DFT results

A Ga atom (neighbours O at 1.82, 1.85, 2.09 and 2.10 Å; H at 1.55 Å; nearest metal In at 3.20 Å; 1.55 Å from the defect) at an O vacancy holding one H (charge -1; as H on metal; the missing O was bonded to 1 In and 2 Ga; nearest metals Ga at 1.7 Å, Ga at 1.9 Å, In at 1.9 Å, In at 3.2 Å and In at 3.3 Å) in a-In-Ga-O (cation ratio In:Ga = 2:1) was studied in r2SCAN ΔSCF (remark: not checked against measurements; a learned potential made the glass; it may ionize in a larger cell; metals trap two of the electrons, and in HSE06 such forms are almost never as stable as charge +1; without the cell's charged background, about 0.2 eV higher per unit of positive charge), where its Ga 2p core-level shift (CLS) from the mean Ga binding energy in the pristine film equals -0.38 eV.

Ba on Hf's site next to Ba on Hf's site in monoclinic HfO2 in P21/c (charge -1, spin 1/2, about C1 symmetry, nucleus: Hf with 7 O at 2.07 to 2.32 Å, 3.79 Å from the atom with the most spin) was studied in r2SCAN on HSE06 geometries (remark: this charge is never the stable one), where its spin density integrated over the atom's Voronoi cell equals 0.011 electrons.

Within r²SCAN, S bound to the Ir vacancy in IrSi (iridium silicide) in Pnma, No. 62 (S next to 4 Si and 1 Ir, including the vacancy's formation, S taken from S2 gas, removed Ir referred to the pure element) (remark: not checked against measurements) is found to have a solution energy without ZPE correction of 1.85 eV and a ZPE-corrected solution energy of 1.89 eV.

solid Nb2(C3H9NSi)2(NMe2)6 (C3H9NSi has SMILES C[Si](C)(C)[N-2]) (molecular crystal, space group P-1, 6 formula units per primitive cell, hypothetical packing copied from the Ta analogue) was studied in rev-vdW-DF2, where its mass density equals 1.340 g/cc.

a single Mn adatom on Zn(0001) was studied in transition-state theory on PBEsol with r2SCAN+rVV10's prefactor (remark: the same calculation in r2SCAN+rVV10 missed its lab check on barriers; functionals disagree on its spin; only a scale, as the barrier is under 3 kT), where its hop frequency per pathway in the easiest direction at 25 °C equals 1.1e+11 s⁻¹, its hop frequency per pathway in the easiest direction at 100 °C equals 1.9e+11 s⁻¹, its hop frequency per pathway in the easiest direction at 250 °C equals 3.5e+11 s⁻¹ and its hop frequency per pathway in the easiest direction at 400 °C equals 4.9e+11 s⁻¹.

Within r2SCAN on HSE06 geometries, the Ti(Ga)–Vac(Ga) center in beta-Ga2O3 in C2/m, No. 12 (charge +1, spin 1/2, on the Ga site with 4 O at a mean 1.84 Å and the Ga site with 4 O at a mean 1.84 Å, about C2 symmetry, nucleus: O with 2 Ga at 1.87 to 2.03 Å and 1 Ti at 2.05 Å, 3.15 Å from the atom with the most spin, mean of 2 alike) (remark: the ground state is unsure; may be spin-contaminated) is found to have a nuclear quadrupole coupling constant of ¹⁷O of -5.33 MHz and a spin density integrated over the atom's Voronoi cell of -0.476 electrons.

CF4 on bare wurtzite-structured ZnO(10-10) (coverage 0.75 per nm², intact) was studied in r2SCAN+rVV10, where its shortest nonbonded F···Zn distance between adsorbate F and surface Zn equals 2.52 angstrom and its largest C-F bond length change upon adsorption equals 0.021 angstrom.

An O atom (bonded to 2 In and 2 Zn; 3.98 Å from the defect) at interstitial H (charge -1; as H on metal; nearest metals Zn at 1.8 Å, Ga at 1.8 Å, Zn at 2.2 Å, Zn at 2.5 Å and Zn at 2.7 Å) in amorphous InGaZnO_x (In/Ga/Zn molar ratio 1/1/4) was studied in r²SCAN (remark: such values missed their lab check; a learned potential made the glass; usually not the lowest form at this charge), where its NQCC C_Q for ¹⁷O equals 2.38 MHz and its ηQ equals 0.58.

As on Ga's site next to O on As's site in zinc-blende GaAs in F-43m (charge +1, C3v symmetry, local vibrational mode: the only one, 2-fold degenerate) was studied in RPBE at r2SCAN's lattice, where its harmonic frequency calculated in the 64-atom host supercell with one k-point equals 406 cm^-1.

A Ga atom (bonded to 5 O at 1.89 to 1.97 Å) in a-In-Ga-O (cation ratio In:Ga = 1:5) (defect-free, quenched sample 4) was studied in HSE06 on r2SCAN geometries (remark: such values missed their lab check; a learned potential made the glass), where its NQCC C_Q for Ga-71 equals 20.3 MHz.

Within r2SCAN+rVV10//rev-vdW-DF2, Co(CO)4 on Al/Co-terminated CoAl(110) with 17.6 preadsorbed Co atoms per nm² (0.91 nm² cell) (remark: the same calculation in rev-vdW-DF2 missed its lab check on clean surfaces; the energy of spin polarization is rev-vdW-DF2's; an adsorbed state may be short-lived; it may split as it lands; the slab's lower magnetic state isn't used) is found to have an Ead (negative = bound) of -5.22 eV.

Within HSE, oxygen vacancy with 2 incorporated fluorine atoms near the interface of monoclinic HfO2(001) on amorphous SiO2 (5.9 Å into the monoclinic HfO2 from interface 1) (remark: one site in one model; its depth differs with its charge) is found to have a net spin magnetic moment in charge state +1 of 1 μ_B and a largest local magnetic moment by Hirshfeld analysis, on O, charge state +1 of 0.83 μ_B.

Within r2SCAN+rVV10, an antiparallel bilayer of CdCl2 on HfSe2 in AbC CbA stacking (sites lettered from the bottom, anions in capitals, strained to a common lattice) (remark: not checked against measurements) is found to have a relative stacking energy (AbC AcB set to zero) of 64.76 meV per unit cell, an interlayer distance between facing atomic planes of 3.718 angstrom and an out-of-plane potential difference (top minus bottom, in vacuum) of 61.8 mV.

An ordered monolayer of the phosphonic acid C11H26NO3P (R-PO(OH)2 → RPO3H* + H*, R = 11-aminoundecyl, H* on a surface anion) on bare anatase TiO2(101) (5.17 molecules per nm², 2 per cell) was studied in rev-vdW-DF2 (remark: not checked against measurements; protons moved, so the layer isn't quite the equation's product), where its reaction energy per molecule relative to the uncoated surface and gas-phase molecules (negative = favorable) equals -2.84 eV and its reaction energy per unit area relative to the uncoated surface and gas-phase molecules (negative = favorable) equals -14.7 eV/nm².

Within HSE06 on r2SCAN geometries, an In atom (neighbours O at 2.05, 2.09, 2.14, 2.18, 2.23 and 2.26 Å; nearest metal In at 3.06 Å; 2.78 Å from the defect) at interstitial H (charge +1; as a hydroxyl; nearest metals Zn at 2.5 Å, In at 2.7 Å, In at 2.8 Å, In at 2.8 Å and In at 3.4 Å) in amorphous InGaZnO_x (In/Ga/Zn molar ratio 10/1/1) (remark: such values missed their lab check, which had only other elements; a learned potential made the glass) is found to have a ¹¹⁵In quadrupole coupling C_Q (eQV_zz/h) of 234 MHz and a ηQ of 0.46.

Within r2SCAN ΔSCF on r2SCAN+rVV10 geometries, an S atom (in OS; bonded to O, and to Ti of the surface) of reacted SOCl2 (split into OS (on Ti) and 2 × Cl (on Ti)) on pristine TiN (100) facet (coverage 0.86 per nm²) (remark: its lab check passed, but had no case like this; other products may be lower) is found to have a binding energy of the S 2p3/2 photoemission line (zero at the Fermi level, calibrated using one measured line) of 161.90 eV.

HBr* → Br* + H* on Al-terminated Al3Ti(110) with 8.6 Br/nm² preadsorbed (1.4 nm² cell) was studied in rev-vdW-DF2 (remark: this method missed its lab check on clean surfaces' barriers; the layer has a lower arrangement that the search missed; the surface itself rearranges; counts from the reactant's rearranged layer; may include a further rebuilding of the surface), where its apparent activation barrier, referenced to the gas-phase reactant equals 0.69 eV and its change in apparent activation energy relative to the clean surface, both measured from the gas phase equals 0.92 eV.

Within HSE, the B(Be)–Vac(Be) center in wurtzite BeO (in its lowest form at each charge) (remark: not checked against measurements) is found to have a CTL (0/-1) referenced to the valence band edge, cell volume changed hydrostatically by -1.5% of 1.911 eV, a CTL (0/-1) referenced to the valence band edge, cell volume changed hydrostatically by +1.5% of 1.870 eV, a Fermi level above EV at which the stable charge state changes between 0 and -1, with -2% biaxial strain in the (001) plane of 1.834 eV, a Fermi level above EV at which the stable charge state changes between 0 and -1, with +2% biaxial strain in the (001) plane of 1.827 eV, a thermodynamic transition level (0/-1) relative to the valence band maximum, uniaxial stress along [100] giving -1% strain, energetically preferred orientation of 1.885 eV and a thermodynamic transition level (0/-1) relative to the valence band maximum, uniaxial stress along [100] giving +1% strain, energetically preferred orientation of 1.876 eV.

Within r²SCAN, Bi(Y) in cubic Y2O3 (on the Y site with 6 O neighbours at a mean 2.28 Å, net spin 1 μB at charge -1 and 0 μB at charge -2, in a metastable form at charge -2) (remark: one charge is never the lowest (negative U); such barriers missed their lab check, and real ones can be far lower) is found to have a classical barrier for electron capture at charge state -1 (configuration-coordinate diagram) of 0.05 eV and an electron capture barrier from Marcus theory (initial charge state -1) of 0.05 eV.

Within ωB97X-D3(BJ), the reaction MoOCl3 + CH3CH(CH3)OH → MoO(CH3CH(CH3)O)Cl2 + HCl in the gas phase is found to have a newly formed Mo–O bond distance in product 1 of 1.83 angstrom, a Mayer's bond order for the new molybdenum-oxygen bond in the first-listed product of 1.02, a Hirshfeld stockholder charge on the first product's molybdenum atom of 0.80 e, a newly formed H–Cl bond distance in product 2 of 1.28 angstrom and a Mayer's bond order for the new hydrogen-chlorine bond in the second-listed product of 0.99.

A C atom (in a molecule with no bond to the surface; bonded to H, 2 C and Ru; one of 4 alike) of intact adsorbed tricarbonyl(1,3-cyclohexadiene)ruthenium on hydroxylated α-Al2O3(0001) slab carrying 15.3 bridging OH groups per square nanometer of surface (coverage 0.73 per nm²) was studied in r2SCAN ΔSCF on r2SCAN+rVV10 geometries (remark: not checked against measurements), where its core-level C 1s binding-energy shift (relative to C bonded to H, 2 C and Ru in gaseous Ru(chd)(CO)3, a mean over 4 such atoms) equals -1.27 eV, its initial-state part of the C 1s shift (relative to C bonded to H, 2 C and Ru in gaseous Ru(chd)(CO)3, a mean over 4 such atoms) equals -0.43 eV and its final-state (screening) part of the C 1s shift (relative to C bonded to H, 2 C and Ru in gaseous Ru(chd)(CO)3, a mean over 4 such atoms) equals -0.84 eV.

The reaction Nb-O + H2S → Nb-SH + H-O of one molecule with one Nb-O bond in Nb2O5 (amorphous) (at one 1.94 Å bond picked as typical, with the attacked Nb bonded to 7 O, and the leaving O to 2 Nb at an angle of 166° to the bond, at the transition state) was studied in r2SCAN+rVV10 (remark: a learned potential made the glass; other bonds change too; the attacked bond doesn't fully break), where its imag. freq. (rest of host fixed) equals 394 cm^-1, its Nb–O distance for the scissile bond (attacked to departing atom) equals 2.10 angstrom, its Nb–S distance (attacked atom to the molecule's S) equals 2.87 angstrom, its distance of the transferred hydrogen atom from the molecule's sulfur atom equals 1.51 angstrom and its O(leaving)–H(transferred) distance equals 1.31 angstrom.

Within r²SCAN, Os(Ta) in Ta4N3 (tantalum nitride) in I4/mmm, No. 139 (vacancy-ordered rock-salt structure, the lowest of the inequivalent sites) (remark: not checked against measurements; the ideal crystal is unstable in this method) is found to have a solution energy of Os relative to bulk Os and bulk Ta of 3.08 eV.

The reaction Si-C + CH3OH → Si-OCH3 + H-C of one molecule with one Si-C bond in hydrogenated amorphous silicon carbide (a-SiC:H, 42 at.% H, Si40C44H60 cell) (at one 1.88 Å bond picked as typical, with the attacked Si bonded to 3 C and 1 Si, and the leaving C to 2 H and 2 Si at angles of 101°, 113° and 116° to the bond) was studied in transition-state theory on r2SCAN+rVV10 (remark: not checked against measurements; the glass is a bond-switching model; may be several orders of magnitude too high; no tunnelling or back reaction), where its log10(k/s⁻¹) at 25 °C, with the molecule already next to the bond equals -35.8 and its log10 per-bond rate (s⁻¹, equilibrated with 1 bar of gas, 25 °C) equals -45.0.